At the DFT-r2SCAN level, Sr2Cu6Al3 [R-3c] shows a volume-normalised absorption cross-section of a small spherical particle in water over 400–700 nm of 22 μm²/μm³ and a volume-normalised absorption cross-section of a small spherical particle in water over 700–1350 nm of 4.1 μm²/μm³.

At the DFT-r2SCAN level, Pd3Au5 [Cmmm] shows a volume-normalised absorption cross-section of a small spherical particle in water over 400–700 nm of 19 μm²/μm³ and a volume-normalised absorption cross-section of a small spherical particle in water over 700–1350 nm of 5.6 μm²/μm³.

At the DFT-r2SCAN level, Cu2AgZn [Pmmn] shows a volume-normalised absorption cross-section of a small spherical particle in water over 400–700 nm of 27 μm²/μm³ and a volume-normalised absorption cross-section of a small spherical particle in water over 700–1350 nm of 1.5 μm²/μm³.

At the DFT-r2SCAN level, LaScNi2Sn2 [P-3m1] shows a volume-normalised absorption cross-section of a small spherical particle in water over 400–700 nm of 16 μm²/μm³ and a volume-normalised absorption cross-section of a small spherical particle in water over 700–1350 nm of 7.4 μm²/μm³.

According to DFT-r2SCAN, Sr2Pd2Cu15 [R-3m] has a volume-normalised absorption cross-section of a small spherical particle in water over 400–700 nm of 21 μm²/μm³ and a volume-normalised absorption cross-section of a small spherical particle in water over 700–1350 nm of 4.5 μm²/μm³.

At the DFT-r2SCAN level, Ca2ZrIr4Ge3 [P-4m2] shows a volume-normalised absorption cross-section of a small spherical particle in water over 400–700 nm of 13 μm²/μm³ and a volume-normalised absorption cross-section of a small spherical particle in water over 700–1350 nm of 5.4 μm²/μm³.

According to DFT-r2SCAN, ZrNb2W [P4/mmm] has a volume-normalised absorption cross-section of a small spherical particle in water over 400–700 nm of 12 μm²/μm³ and a volume-normalised absorption cross-section of a small spherical particle in water over 700–1350 nm of 4.2 μm²/μm³.

According to DFT-r2SCAN, Hf2Ni21B6 [Fm-3m] has a volume-normalised absorption cross-section of a small spherical particle in water over 400–700 nm of 16 μm²/μm³ and a volume-normalised absorption cross-section of a small spherical particle in water over 700–1350 nm of 5.4 μm²/μm³.

According to DFT-r2SCAN, La2Cu5Si3 [Ibam] has a volume-normalised absorption cross-section of a small spherical particle in water over 400–700 nm of 20 μm²/μm³ and a volume-normalised absorption cross-section of a small spherical particle in water over 700–1350 nm of 6.9 μm²/μm³.

At the DFT-r2SCAN level, LaIrIn2 [Cmcm] shows a volume-normalised absorption cross-section of a small spherical particle in water over 400–700 nm of 13 μm²/μm³ and a volume-normalised absorption cross-section of a small spherical particle in water over 700–1350 nm of 5.9 μm²/μm³.

According to DFT-r2SCAN, LaRh2AsP [P4/nmm] has a volume-normalised absorption cross-section of a small spherical particle in water over 400–700 nm of 17 μm²/μm³ and a volume-normalised absorption cross-section of a small spherical particle in water over 700–1350 nm of 7.0 μm²/μm³.

According to r²SCAN+rVV10, Ti2AsTe2 [R-3m] has a volume-normalised absorption cross-section of a small spherical particle in water over 400–700 nm of 12 μm²/μm³ and a volume-normalised absorption cross-section of a small spherical particle in water over 700–1350 nm of 5.5 μm²/μm³.